Calculated properties

At the PET-MAD-S 1.6 (machine-learned potential) level, Ni2B [#140] (biaxially strained by -2% in the (001) plane) shows a lowest optical phonon at the zone centre (negative if imaginary) of 97.61 cm⁻¹.